- HfNZr2 in No. 71, using the Zr2TiN cell parameters: DFT (r2SCAN) average DOS within approximately ±0.2 eV of the Fermi level 0.622 states/eV per atom, ⟨v_F⟩ 3.609 10⁵ m/s, Drude ħω_p (rms average over x, y and z) 4.093 eV, directionally averaged resistivity–mean free path product 14.84 10⁻¹⁶ Ω m²
- ordered Ge0.75Si0.25 in No. 164: N12-SX theoretical smallest direct gap 1.092 eV
- CdMgS3Sn in No. 8: r2SCAN+D3(BJ)-ATM average volume per atom 21 A^3/atom
- Hf3Te2SeH3I3 in Cm: DFT (LDA) (remark: doubtful) CBM effective mass 0.59 m₀
- B2NP in No. 31: PET-OMat-S (machine-learned potential) ΔH_f -0.4 eV per atom
- CdMg2Pt3Zn2 in No. 71: SevenNet-0 (machine-learned potential) average volume per atom 16 A^3/atom
- AgCaYZn in No. 99: DFT-PBEsol average volume per atom 23 A^3/atom
- CoNi3Ta2 in No. 166: SevenNet-l3i5 (machine-learned potential) (remark: without LO-TO splitting) highest phonon wavenumber at q = 0 (without LO–TO splitting) 392 cm⁻¹
- Hf2S6Ti in No. 164, biaxially strained by +1% in the (0001) plane: HSE06+D3 lowest zone-center optical phonon frequency (negative if imaginary) 15.99 cm⁻¹
- LiAl2BiO6 in R3: DFT (r2SCAN) highest zone-center phonon frequency of the computed cell 713.6 cm⁻¹
- Ta3MoC4 in Pmmm: hybrid DFT (HSE06) Debye characteristic temperature from elastic data 633.2 K
- CsIn2NaSi2 in No. 99: vdW-DF2 average volume per atom 35 A^3/atom